- In₃Cu₂Au₃Pd (space group P6̄2m, hexagonal): r2SCAN+SOC density of states within about 0.4 eV of the Fermi level 0.307 states/eV per atom
- Ga₅Mg₆N (space group R3̄c, rhombohedral), aluminum dopant on a gallium site (AlGa) (10-fold site), 1 in 10: WC density of states within about 0.4 eV of the Fermi level 0.277 states/eV per atom
- AuHf₄GeN₂ (space group P6̄m2, hexagonal), neutral gold-site vacancy (VAu), 32-atom cell: OFR2 density of states within about 0.4 eV of the Fermi level 0.428 states/eV per atom
- SnAlS₂ (space group R3̄m, rhombohedral): HLE17 density of states within about 0.4 eV of the Fermi level 0.177 states/eV per atom